Within r²SCAN with HSE06 band edges, F_O in trigonal barium magnesium tantalate in No. 164 (6i site at (0.17, 0.83, 0.68)) (remark: further charges may be stable) is found to have a (1+/0) defect level above the top of the valence band of 4.36 eV and a (1+/0) defect level below the bottom of the conduction band of 0.50 eV. A random alloy of PdGe0.75Si0.25 in Pnma was studied in DFT-r2SCAN, where its mixing energy equals 3.0 meV/atom, its interaction parameter of mixing Ω_mix equals 0.032 eV per shared site, its mass per unit volume equals 8.82 g/cm^3 and its volume in excess of the Vegard's law prediction equals 0.1 %. monoclinic SrZn2Sn2(11-2) surface in No. 11 (terminated by ZnSn over Zn) was studied in DFT-r2SCAN, where its directionally averaged tensile surface stress equals 0.9 N/m. Within DFT-HSE06, tetragonal beryllium diphosphide(101) surface in No. 92 (terminated by BeP over P, from the bulk band edges) is found to have an electron affinity χ of 3.99 eV. Sb_Al in tetragonal InAlSb2 in No. 115 was studied in r²SCAN+rVV10 with HSE06 band edges, where its ZPL energy for electron capture by the +1 charge state equals 0.64 eV, its Franck–Condon relaxation energy on electron trapping by the +1 charge state equals 0.10 eV, its average phonon energy ⟨ħω⟩ for electron trapping at a defect of charge +1 equals 22 meV, its lower bound on the electron–phonon coupling strength (Huang–Rhys S) for electron capture at defect charge +1 equals 4.6, its classical CC-diagram barrier to nonradiative electron trapping by a defect of charge +1 equals 0.72 eV and its emission peak energy for radiative electron capture in charge state +1 equals 0.54 eV. Within r²SCAN+U+rVV10, CdI2-type vanadium diiodide(01-13) surface (terminated by I over V, from the bulk band edges) is found to have an ionization potential (IP) of 5.57 eV. Se vacancy in Ag2PSe3 in P212121 (site 4a at 0.24 0.2 0.79, in the growth that favours it most) was studied in r²SCAN with HSE06 band edges, where its defect formation energy ΔHD,q (q = 0, EF = EV) equals 0.70 eV, its defect formation energy ΔHD,q (q = -1, EF = EV) equals 2.20 eV and its defect formation energy ΔHD,q (q = -2, EF = EV) equals 3.28 eV. monoclinic CdZnTe2(11-1) surface in No. 8 (terminated by CdZnTe2 over CdZnTe2, from the bulk band edges) was studied in r²SCAN+rVV10, where its electron affinity χ equals 4.04 eV.